Simulation summary

PET-MAD-S 1.6 (machine-learned potential) predicts that SnAs₂Se₄ (#119) has a ΔHf of -0.03 eV per atom.

r²SCAN predicts that NaLiSbNbO6 (R3) has a mean atomic volume of 11.1 Å^3/atom.

PET-OMat-S (machine-learned potential) gives rhombohedral indium oxide (uniaxial strain ∥ [0001]: +1.5%) an energy difference ΔE with respect to the unstrained lattice of 1.354 meV per atom and a uniaxial stress (tension positive) of 2.156 GPa.

PBE0@PBE predicts that a sheet of MgSn2O3 has a calculated minimum direct band gap of 3.896 eV.